[HSE06, of the electrons alone, at long wavelengths] LuMgAlO4 in Pnma, No. 62: birefringence = 0.051, refractive index = 1.878
[r2SCAN, of the electrons alone, at long wavelengths] Sb2Si2O7 in P-1, No. 2: birefringence = 0.133, refractive index = 1.845